Simulation summary

Within r2SCAN+rVV10, RbPb2NpBr8 (P2/m) is found to have a minimum Np–Br interatomic distance of 2.88 angstrom, a minimum Pb–Br interatomic distance of 2.95 angstrom and a minimum Rb–Br interatomic distance of 3.29 angstrom.